Calculated properties

r²SCAN with HSE06 band edges gives interstitial Ni in YAl₃N₄ (space group Cm) (an ordered alloy, with the pure elements as reservoirs) (remark: a lower state may be missing; not checked against measurements) an E_form (EF at midgap) of 1.86 eV and a favored charge state for the Fermi level at the gap center of 1 e. HSE gives N at the O position in cubic Dy₂O₃ (with the pure elements as reservoirs) (remark: the guest's 4f shell is frozen; not checked against measurements) an E_form (EF at midgap) of 5.42 eV, a favored charge state for the Fermi level at the gap center of -1 e, a charge-state +3 formation energy (EF at the VB maximum) of 1.28 eV, a charge-state +2 formation energy (EF at the VB maximum) of 2.34 eV, a charge-state 0 formation energy (EF at the VB maximum) of 5.78 eV and a charge-state -1 formation energy (EF at the VB maximum) of 8.16 eV. rev-vdW-DF2 with HSE06 band edges gives Cl at the Te position in tellurantimony (Sb₂Te₃) (on the 3a site with 6 Sb neighbours at a mean 3.17 Å, with the pure elements as reservoirs) (remark: an unsure finite-size correction; not checked against measurements) an E_form (EF at midgap) of -0.79 eV and a favored charge state for the Fermi level at the gap center of 1 e. rev-vdW-DF2 with HSE06 band edges predicts that Ag at the W position in 2H-WSe₂ (with the pure elements as reservoirs) (remark: a lower state may be missing; not checked against measurements) has an E_form (EF at midgap) of 5.04 eV and a favored charge state for the Fermi level at the gap center of -1 e. rev-vdW-DF2 with HSE06 band edges predicts that B at the O position in cubic SrTiO₃ (with the pure elements as reservoirs) (remark: an unsure finite-size correction; not checked against measurements) has an E_form (EF at midgap) of -0.62 eV and a favored charge state for the Fermi level at the gap center of 5 e. r²SCAN with HSE06 band edges gives P at the O position in Si₂ON₂ (space group Cmc2₁) (with the pure elements as reservoirs) (remark: not converged with the cell's size; not checked against measurements) an E_form (EF at midgap) of 6.71 eV and a favored charge state for the Fermi level at the gap center of -1 e. r²SCAN with HSE06 band edges gives Cr at the Zr position in ZrO₂ (space group P4₂/nmc) (in the growth that favours it most, with chemical potentials relative to the elements of -4.49 eV for Cr and -8.96 eV for Zr) (remark: not checked against measurements) an E_form (EF at midgap) of 1.12 eV. rev-vdW-DF2 with HSE06 band edges predicts that interstitial Ni in A-La₂O₃ (with the pure elements as reservoirs) (remark: a lower state may be missing; not checked against measurements) has an E_form (EF at midgap) of 2.88 eV and a favored charge state for the Fermi level at the gap center of 0.00 e.